Q: What does LDA give for tetragonal (P42/nmc) Hf0.5Zr0.5O2 with Mg on 3.12% of the cation sites and compensating vacancies on 1.56% of the O sites (clamped to the polar phase's (001) plane at -1% biaxial strain, in its own lowest orientation, one quasi-random Zr16Hf15MgO63 cell) (remark: not checked against measurements)?
A: The mean high-frequency relative permittivity is 5.32.

Task: estimate the GGA-PBEsol result for monoclinic (P21/c) ZrO2 where Y and Ga occupy 3.12% and 3.12% of the cation sites and compensating vacancies occupy 1.56% of the O sites (stress-free, Zr30YGaO63 SQS supercell, one configuration) (remark: not checked against measurements).
Answer: mean high-frequency relative permittivity 5.21

Q: What does r²SCAN give for the tetragonal (P42/nmc) phase of Hf0.5Zr0.5O2 doped with Ca on 3.12% of cation sites, with 1.56% of the O sites vacant for charge compensation (film constrained in plane to the (111) net of the polar phase, biaxially strained by +1%, own lowest-energy orientation, alloy modeled by one Zr16Hf15CaO63 SQS) (remark: not checked against measurements; the tetragonal cell is distorted, and is tetragonal only on average)?
A: The mean high-frequency relative permittivity is 4.82.

Q: What does r²SCAN give for polar orthorhombic HfO2 (Pca2₁) with N on 9.38% of anion sites, charge-compensated by vacancies on 4.69% of O sites (relaxed lattice, Hf32O55N6 simulation cell) (remark: not checked against measurements)?
A: The mean high-frequency relative permittivity is 4.94.

Q: What does r²SCAN give for Pca2_1 HfO2:(Al,Ge) with 12.5% Al and 6.25% Ge on the cation sublattice and 3.12% charge-compensating V_O on the O sublattice (stress-free, Hf26Al4Ge2O62 SQS supercell, one configuration) (remark: not checked against measurements; the polar phase is strongly distorted)?
A: The mean high-frequency relative permittivity is 4.45.

Task: estimate the r²SCAN+rVV10 result for ZrO2:Lu,Ta (6.25 and 6.25 cat%, respectively) in the monoclinic P21/c phase (stress-free, Zr28Lu2Ta2O64 SQS supercell, one configuration) (remark: not checked against measurements).
Answer: mean high-frequency relative permittivity 4.90

Q: What does r²SCAN+rVV10 give for polar orthorhombic (Pca21) HfO2 with Gd on 6.25% of the cation sites and Nb on 6.25% of the cation sites (stress-free, one quasi-random Hf28Gd2Nb2O64 cell) (remark: not checked against measurements)?
A: The mean high-frequency relative permittivity is 4.83.

Q: What does HSE give for P42/nmc tetragonal ZrO2 containing 3.12% zinc and 3.12% tungsten on the metal sites (stress-free, Zr30ZnWO64 SQS supercell, one configuration) (remark: not checked against measurements; the tetragonal cell is distorted, and is tetragonal only on average)?
A: The mean high-frequency relative permittivity is 4.71.